trigonal ytterbium zinc arsenide (YbZn2As2) (P-3m1), (11-20) surface plane, film thickness 8.3 Å by rMS-RPBEl (remark: 4f levels left out) -> theoretical smallest direct gap 1.022 eV
Ta2TiSiC4 (P3m1), (11-20) surface, 4.9 Å film by DFT-PBEsol -> surface energy 2.11 J/m2
TaNb5Ru6 (Immm) by MACE-MPA-0 (machine-learned potential) -> bulk modulus 236 GPa
IrPt3Si4 (Pm) by PET-OMat-S (machine-learned potential) -> formation energy -0.70 eV/atom
rhombohedral intermetallic Sc4Ir2In (R-3m), neutral missing Sc atom (10-fold site), 49-atom simulation cell, with respect to the elemental phases by DFT (LDA) (remark: doubtful: it includes the strain energy of another functional's geometry) -> formation energy 2.35 eV
6R-TaS2, I-for-S substitution (site 4 of 4), substituted fraction x = 1/16 by rVV10 -> substitution energy 1.06 eV
tetragonal tantalum molybdenum carbide (Ta3Mo3C4) (P4mm), neutral antisite Ta on the Mo sublattice (site 1 of 3), 40-atom simulation cell, with respect to the elemental phases by hybrid DFT (HSE06) (remark: doubtful: it includes the strain energy of another functional's geometry) -> formation energy -0.97 eV
Sr2NiCu, (10-10) film, about 7 Å thick (on the ordered crystal's own axes), with Co for the outermost Cu by DFT-PBEsol -> largest spin moment on one atom 1.669 μB
BeHgGeSe4 (I-4), neutral Ge vacancy, 35-atom cell by HISS -> theoretical widest gap near the Fermi level 1.425 eV, theoretical gap between filled and empty levels 1.425 eV
ilmenite-type ZnSnO3 (R-3) by DFT (r2SCAN) -> volume 11.5 Å³/atom
Ba4Pt4Ga6SnPb (P1) by PET-OMAD-S (machine-learned potential) -> volume 24.0 Å³/atom
monoclinic zirconium indium carbide (Zr3InC) (C2/m), (110) surface plane, film thickness 8.4 Å by r2SCAN+SOC -> work function 3.41 eV
Pb3SSe2 (P21/m), (010) surface, 8.5 Å film by PET-OMAD-S (machine-learned potential) -> surface energy 0.34 J/m2
monoclinic Mo3ReS5Se3 (Cm), neutral missing S atom (site 1 of 5), simulation box of 24 atoms by rVV10 -> density of states within about 0.4 eV of the Fermi level 0.404 states/eV per atom
tetragonal Ba2NiSbO6 (I4/mmm), Sr-for-Ba substitution, substituted fraction x = 1/6 by optB88-vdW (remark: doubtful: the average over energy may be far from the value at the Fermi level itself, and can even change the other way) -> density of states within about 0.4 eV of the Fermi level 0.277 states/eV per atom
monoclinic thallium copper hafnium sulfide (Tl2Cu2HfS4) (C2/m), (010) surface plane, film thickness 7.4 Å by hybrid DFT (HSE06) -> theoretical band gap 2.29 eV
Zr4TiN5 (I4/m), (110) surface, 5.0 Å film by hybrid DFT (HSE06) (remark: doubtful: it includes the strain energy of another functional's geometry) -> surface energy 2.29 J/m2
tetragonal intermetallic Co5Cu2Al7 (P4/mmm) by DFT-PBEsol -> lattice constant a 2.821 Å, lattice constant c 20.57 Å
tetragonal gallium arsenide (GaAs) (P4_2/mnm) by DFT (r2SCAN) -> theoretical smallest direct gap 1.020 eV; vs observed: GaAs (zincblende, F-43m): band gap = 1.43 eV
trigonal tin zirconium niobium sulfide (SnZrNb2S8) (P3m1), Pb-for-Sn substitution, substituted fraction x = 1/4 by rVV10 -> density of states within about 0.4 eV of the Fermi level 0.387 states/eV per atom
orthorhombic intermetallic Hf2Ti2Al3 (Cmmm) by hybrid DFT (HSE06) -> density of states within about 0.4 eV of the Fermi level 0.396 states/eV per atom
tetragonal yttrium gold aluminum silicide (YAu2Al4Si) (P4/nmm), neutral antisite Al on the Au sublattice (8-fold site), simulation box of 32 atoms by DFT-PBEsol -> density of states within about 0.4 eV of the Fermi level 0.283 states/eV per atom
hexagonal lanthanum palladium copper germanide (La2PdCuGe2) (P-6m2), (11-20) surface plane, film thickness 8.6 Å by DFT (r2SCAN) -> surface energy 1.30 J/m2
BaAu2GeSn (P4/nmm), neutral Ba interstitial, 30-atom cell by DFT (r2SCAN) -> largest shift of a host atom 2.626 Å